DFT results

With PBE+D4, we obtain for ordered Cd₀.₂₅Zn₀.₇₅O [Amm2] a lowest zone-centre optic mode frequency (negative when imaginary) of 54.58 cm-1.

With PBE, we obtain for AgInGa2 [C2/m] a V/N of 20.6 Å3/atom.

Calculations on RuCoNi [P3m1] (+3% biaxial strain in the (0001) plane, other dimensions held) with PBEsol (remark: doubtful) yield a net magnetic moment μ of 0.62 μB/atom.

With PBEsol, we obtain for Ni₃Pd₂Pt₃Si₄ [Pm] an electronic DOS in a window of about ±0.4 eV centered on the Fermi energy of 0.212 states/eV per atom.

Calculations on a 2D sheet of HfS₂ (uniaxial strain of +4% parallel to the shortest primitive vector, no Poisson relaxation) with PBEsol yield a valence band maximum below the vacuum level of 6.34 eV.

Calculations on FeSi-type RuSi (+0.75% (001) biaxial strain) with PBEsol yield an energy relative to the unstrained structure of 1.399 meV per atom and a mean in-plane stress σ_∥ (positive = tensile) of 2.306 GPa.

With r2SCAN, we obtain for VFeSb [F-43m] (remark: without LO-TO splitting) a highest Γ-point phonon frequency of 281 cm-1.

Calculations on In₂Zn₂O₅ [P6₃/mmc] with rSCAN yield an average electron effective mass of 0.17 mₑ.